Calculated properties

Neutral Ga on the In site (GaIn) (site 2 of 2) in ordered In$_{0.375}$Ga$_{0.125}$Al$_{0.5}$N (P-4) (vs. pure elements, 32 atoms/cell) was studied in DFT (PBEsol), where its formation energy equals -1.06 eV.
Within PET-OMat-S (machine-learned potential), a neutral interstitial H atom ($\mathrm{H_{i}}$) in Mg$_3$SnZn$_8$ (P3m1) (vs. pure elements, 36 atoms/cell) is found to have a formation energy of 0.70 eV.
Within N12, a neutral Te-site vacancy (VTe) (site 7 of 7) in ordered MoS$_{0.25}$Te$_{1.75}$ (P1) (vs. pure elements, 24 atoms/cell) (remark: doubtful: it includes the strain energy of another functional's geometry) is found to have a formation energy of 2.95 eV.
Within WC, a neutral Pd-site vacancy (VPd) (site 3 of 4) in Ca$_2$GaP$_3$Pd$_7$ (I-4m2) (vs. pure elements, 26 atoms/cell) (remark: doubtful: it includes the strain energy of another functional's geometry) is found to have a formation energy of 1.54 eV.
Neutral As on the Sb site (AsSb) in As$_2$In$_3$Sb (P6$_3$mc) (vs. pure elements, 36 atoms/cell) was studied in DFT (PBEsol), where its formation energy equals -0.37 eV.
Within HSE06 hybrid DFT, a neutral C-site vacancy (VC) (next to 3 Nb and 1 Si) in C$_2$NbSi (Pmn2$_1$) (vs. pure elements, 32 atoms/cell) (remark: doubtful: it includes the strain energy of another functional's geometry) is found to have a formation energy of 1.03 eV.
Neutral Al on the Nb site (AlNb) in AlCNbW (P-3m1) (vs. pure elements, 32 atoms/cell) was studied in MS1 (remark: doubtful: it includes the strain energy of another functional's geometry), where its formation energy equals 1.52 eV.
A neutral C-site vacancy (VC) in CY$_5$ (R-3m) (Y-rich case, periodic cell with 24 atoms) was studied in BEEF-vdW (remark: doubtful: it includes the strain energy of another functional's geometry), where its formation energy equals 0.40 eV.